Calculations on an atomically thin sheet of ordered W0.5Mo0.5Se2 (biaxially strained in plane by +3%) with HSE06@PBE yield a conduction band minimum below the vacuum level of 3.6 eV.
With RPBE, we obtain for an atomically thin sheet of Pt3SeS5 (biaxially strained in plane by +1.5%) (remark: doubtful) a conduction band minimum below the vacuum level of 4.4 eV.
With HSE06@PBE, we obtain for an atomically thin sheet of ordered InTe0.5Se0.25S0.25 (uniaxially strained by +1.5% along a shortest lattice vector) (remark: doubtful) a conduction band minimum below the vacuum level of 4.1 eV.
Calculations on a sheet of TiSn2S3Se3 (+0.5% uniaxial strain along a shortest lattice vector) with HSE06 (remark: doubtful) yield a conduction band minimum below the vacuum level of 5.8 eV.
Calculations on an atomically thin sheet of ordered Sn0.5Si0.25Ge0.25Se2 with PW91 yield a conduction band minimum below the vacuum level of 5.6 eV.
Calculations on an atomically thin sheet of CdPb3O4 with PBEsol (remark: doubtful) yield a conduction band minimum below the vacuum level of 2.4 eV.
Calculations on an atomically thin sheet of ordered Mo0.75W0.25S2 with LDA yield a conduction band minimum below the vacuum level of 4.3 eV.
Calculations on an atomically thin sheet of zinc tungstate (biaxially strained in plane by -1%) with LDA yield a conduction band minimum below the vacuum level of 4.5 eV.
With r²SCAN, we obtain for an atomically thin sheet of molybdenum disulphide (uniaxially strained by -2% along a shortest lattice vector) a conduction band minimum below the vacuum level of 4.2 eV.
With PBEsol, we obtain for an atomically thin sheet of magnesium iodide a conduction band minimum below the vacuum level of 2.8 eV.
Calculations on a sheet of PtSe2 (-1.5% biaxial strain in its plane) with PBE yield a conduction band minimum below the vacuum level of 4.2 eV.
Calculations on an atomically thin sheet of GeBi2S2Te2 (+0.8% in-plane uniaxial strain perpendicular to the shortest lattice vector) with PBE (remark: doubtful) yield a conduction band minimum below the vacuum level of 4.9 eV.
Calculations on an atomically thin sheet of VReS4 (biaxially strained in plane by -2%) with BLYP yield a conduction band minimum below the vacuum level of 4.0 eV.
Calculations on an atomically thin sheet of bismuth chloride (+1.6% in-plane uniaxial strain perpendicular to the shortest lattice vector) with PBE yield a conduction band minimum below the vacuum level of 4.5 eV.
With RPBE, we obtain for an atomically thin sheet of In2SbF (remark: doubtful) a conduction band minimum below the vacuum level of 3.4 eV.
With LDA, we obtain for an atomically thin sheet of ordered In0.5Ga0.5Se (remark: doubtful) a conduction band minimum below the vacuum level of 4.5 eV.
With LDA, we obtain for an atomically thin sheet of ZrSnS4 (biaxially strained in plane by +1%) a conduction band minimum below the vacuum level of 6.5 eV.
Calculations on an atomically thin sheet of sodium tetrachlorobismuthate (biaxially strained in plane by +4%) with PBEsol yield a conduction band minimum below the vacuum level of 4.9 eV.
Calculations on a sheet of GaSnSbS4 with AM05 (remark: doubtful) yield a conduction band minimum below the vacuum level of 4.7 eV.
Calculations on an atomically thin sheet of tin monosulfide with HSE06 (remark: doubtful) yield a conduction band minimum below the vacuum level of 4.1 eV.
Calculations on an atomically thin sheet of Pb3Ge5S3Se5 (keeping the Sn3Ge5S3Se5 lattice) with PBEsol (remark: doubtful) yield a conduction band minimum below the vacuum level of 4.4 eV.
Calculations on a sheet of SnGeSb4Te8 (+0.8% uniaxial strain in its plane, at right angles to a shortest lattice vector) with PBE (remark: doubtful) yield a conduction band minimum below the vacuum level of 4.9 eV.
Calculations on a sheet of HfZrTiSe6 (+0.75% biaxial strain in its plane) with WC yield a conduction band minimum below the vacuum level of 5.3 eV.
With RPBE+D3, we obtain for an atomically thin sheet of BiSbSeTe2 (+1.6% in-plane uniaxial strain perpendicular to the shortest lattice vector) (remark: doubtful) a conduction band minimum below the vacuum level of 4.5 eV.